Calculated properties

We ran r2SCAN on HSE06 geometries on Hf-site Lu in baddeleyite-type hafnium(IV) oxide (charge +1, spin 1, about C1 symmetry, nucleus: O with 2 Hf at 2.14 to 2.17 Å and 1 Lu at 2.35 Å, with the most spin) (remark: a lower, rearranged state exists; in a test radical the isotropic part was over 25% off the all-electron value) and found that its isotropic part of the ¹⁷O hyperfine tensor is -40.3 MHz and its electron–nuclear dipolar coupling constant T for ¹⁷O (A∥ = A_iso + 2T) is -51.3 MHz.
We ran HSE on Ga on Al's site next to a vacancy of Al in α-Al2O3 (R-3c) (charge -2, spin 1/2, about C1 symmetry, nucleus: O with 4 Al at 1.86 to 2.04 Å, 2.48 Å from the atom with the most spin) and found that its isotropic part of the ¹⁷O hyperfine tensor is -18.5 MHz, its electron–nuclear dipolar coupling constant T for ¹⁷O (A∥ = A_iso + 2T) is -20.7 MHz, its e²qQ/h for ¹⁷O is -0.96 MHz, its ηQ is 0.89, its integrated spin magnetization in the atom's Voronoi volume is 0.117 electrons and its site-projected net spin of s character (PAW sphere) is 0.003 electrons.